DFT results

## Sr3Hf2TaO9 [#164]
PBE results
remark: doubtful: it includes the strain energy of another functional's geometry
E_f: -3.2 eV per atom

## MgCuGe2O4 [#6]
PBE results
atomic volume: 17 A^3/atom